Computed values

Within r2SCAN meta-GGA, a Zn atom (bonded to 4 O at 1.93 to 2.07 Å) in amorphous indium gallium zinc oxide with an atomic ratio of In:Ga:Zn = 1:1:2 (defect-free, quenched sample 1) (remark: such values missed their lab check; a learned potential made the glass) is found to have a C_Q (e²qQ/h) of ⁶⁷Zn of 26.5 MHz and an EFG asymmetry parameter η of 0.86.